Calculated properties

r2SCAN+rVV10 predicts that Ag(111) bonded to VSi-ended V₃Si(001) has a reversible work per unit area to separate the interface into two free surfaces of 2.66 J m⁻², an effective work of adhesion min(W_sep, 2γ_metal) of 2.48 J m⁻², a Young–Dupré contact angle of 0 ° and an interfacial separation of 2.28 Å.
r2SCAN+rVV10 gives I4/mcm AgAuF4(112) on I41/amd BaCu2O2(112) a work per unit area to separate the interface into two free surfaces of 2.32 J m⁻², a shortest film–substrate distance of 1.81 Å and an interface dipole potential of 1.54 eV.
r2SCAN+rVV10 predicts that R-3c NdAlO3(0001) on P-31m SrSb2O6(11-20) has a work per unit area to separate the interface into two free surfaces of 2.15 J m⁻², a shortest film–substrate distance of 1.85 Å and an interface dipole potential of -0.35 eV.
r2SCAN+rVV10 predicts that I-42d CuBSe2(101) on P4/nmm WO3(001) has a work per unit area to separate the interface into two free surfaces of 0.63 J m⁻², a shortest film–substrate distance of 1.91 Å and an interface dipole potential of -1.44 eV.
r2SCAN+rVV10 predicts that PdCoO₂(0001) (R3̄m) on ZnS(111)A (F4̄3m) (remark: this method failed a lab check: work of separation) has a work per unit area to separate the interface into two free surfaces of 2.19 J m⁻².
r2SCAN+rVV10 gives NbN(100) (Fm3̄m) on MgTe(101̄0) (P6₃mc) (remark: this method failed a lab check: work of separation) a work per unit area to separate the interface into two free surfaces of 0.78 J m⁻².
r2SCAN+rVV10 predicts that RbSmS₂(101̄4) (R3̄m) on AlO₂H(100) (Pnma) has a work per unit area to separate the interface into two free surfaces of 0.63 J m⁻², a shortest film–substrate distance of 2.25 Å and an interface dipole potential of -0.11 eV.
r2SCAN+rVV10 predicts that Au(111) bonded to Pd₂Si(112̄1) has a reversible work per unit area to separate the interface into two free surfaces of 2.35 J m⁻², an effective work of adhesion min(W_sep, 2γ_metal) of 2.35 J m⁻², a Young–Dupré contact angle of 23 ° and an interfacial separation of 1.96 Å.
r2SCAN+rVV10 gives SmRh(110) (Pm3̄m) on NiO(100) (Fm3̄m) (remark: this method failed a lab check: work of separation) a work per unit area to separate the interface into two free surfaces of 2.16 J m⁻².
r2SCAN+rVV10 gives LaP(100) (Fm3̄m) on TiCoSb(100) (F4̄3m) a work per unit area to separate the interface into two free surfaces of 2.54 J m⁻², a shortest film–substrate distance of 2.32 Å and an interface dipole potential of -0.60 eV.
r2SCAN+rVV10 gives P63/mmc Cr2AlC(10-10) on Fm-3m GeTe(100) (remark: this method failed a lab check: work of separation) a work per unit area to separate the interface into two free surfaces of 0.93 J m⁻².
r2SCAN+rVV10 gives P6/mmm MgB2(10-11) on Pm-3m Ni3Ge(111) a work per unit area to separate the interface into two free surfaces of 3.38 J m⁻², a shortest film–substrate distance of 2.04 Å and a work function of MgB₂ minus that of Ni₃Ge of -1.48 eV.
r2SCAN+rVV10 gives SrS(100) (Fm3̄m) on Cs₂PtC₂(101̄0) (P3̄m1) a work per unit area to separate the interface into two free surfaces of 0.19 J m⁻², a shortest film–substrate distance of 3.53 Å and an interface dipole potential of 0.35 eV.
r2SCAN+rVV10 predicts that Fd-3m La2Hf2O7(110) on F-43m GaN(110) has a work per unit area to separate the interface into two free surfaces of 1.03 J m⁻², a shortest film–substrate distance of 1.89 Å and an interface dipole potential of -1.10 eV.
r2SCAN+rVV10 gives Pd(111) on Nb2O5(111) (B-type pentoxide structure) (remark: this method failed a lab check: a work of adhesion's change between two substrates) a reversible work per unit area to separate the interface into two free surfaces of 1.05 J m⁻², an effective work of adhesion min(W_sep, 2γ_metal) of 1.05 J m⁻² and a Young–Dupré contact angle of 116 °.
r2SCAN+rVV10 predicts that HfB₂(101̄1) (P6/mmm) on In₅Cl₉(101̄1) (R3̄c) (remark: this method failed a lab check: work of separation) has a work per unit area to separate the interface into two free surfaces of 0.71 J m⁻².